TiN(001)/a-Ta₂O₅/TiN(001) stack, interface 1 by DFT-r2SCAN (remark: one small model of the interface) => areal density of N-Ta bonds from electrode to oxide 3.4 per nm², mean length of N-Ta bonds from electrode to oxide 2.06 Å, areal density of Ti-O bonds from electrode to oxide 11.2 per nm², mean length of Ti-O bonds from electrode to oxide 2.15 Å